Simulation summary

Compound	Symmetry	Method	Static index of refraction (electronic only)	Optical dielectric constant	n at 589 nm	Birefringence Δn at long wavelengths	Optical birefringence at 589 nm	Direct absorption onset at α = 1 μm⁻¹ [eV]
lithium lanthanum bismuth selenide (Li2LaBiSe4)	P2/m	r2SCAN+rVV10 shifted to the HSE06 gap	2.90	8.42	3.28	0.107	0.154	2.61